CoPd7 (Fm-3m) by EAM (force field) → modulus of rigidity (Hill average) 57.02 GPa, VRH-averaged elastic modulus E 156.3 GPa, C11 245.9 GPa, C12 179.8 GPa, C44 82.13 GPa, Poisson's ratio (Voigt–Reuss–Hill average) 0.371
CaPbTe2 (P4/mmm), lattice parameters set to CaSnTe2 values by HSE06 → modulus of rigidity (Hill average) 26.47 GPa, VRH-averaged elastic modulus E 67.07 GPa, C11 85.19 GPa, C12 49.87 GPa, C13 11.84 GPa, C33 114.7 GPa
Cu4GeSiZr3 (P-6) by PET-OMAD-S (machine-learned potential) → modulus of rigidity (Hill average) 70.74 GPa, VRH-averaged elastic modulus E 180.7 GPa, C11 211.3 GPa, C12 74.07 GPa, C13 113.2 GPa, C33 196.8 GPa
Co2NiPtAl4 (Pmm2) by r2SCAN (remark: doubtful) → modulus of rigidity (Hill average) 97.79 GPa, VRH-averaged elastic modulus E 248.5 GPa, Poisson's ratio (Voigt–Reuss–Hill average) 0.271, longitudinal wave velocity of the polycrystalline aggregate 6.223 km/s, polycrystalline shear wave velocity 3.490 km/s, Debye temperature derived from elastic moduli 499.6 K
MoSe6TiW (P3m1) by rVV10 → modulus of rigidity (Hill average) 26.80 GPa, VRH-averaged elastic modulus E 67.65 GPa, C11 148.0 GPa, C12 43.69 GPa, C13 16.33 GPa, C33 49.19 GPa
cadmium aluminum oxide (P-42m), lattice parameters set to CdGa2O4 values by MACE-MPA-0 (machine-learned potential) → modulus of rigidity (Hill average) 46.32 GPa, VRH-averaged elastic modulus E 116.0 GPa, C11 118.8 GPa, C12 67.88 GPa, C13 48.57 GPa, C33 135.2 GPa
Cu4NiPt5 (P4/mmm) by EAM (force field) → modulus of rigidity (Hill average) 53.41 GPa, VRH-averaged elastic modulus E 147.0 GPa, C11 286.2 GPa, C12 138.5 GPa, C13 179.6 GPa, C33 220.0 GPa
KLaI4 (P4/mmm) by HSE06 → modulus of rigidity (Hill average) 8.13 GPa, VRH-averaged elastic modulus E 21.30 GPa, C11 37.55 GPa, C12 25.44 GPa, C13 6.93 GPa, C33 25.76 GPa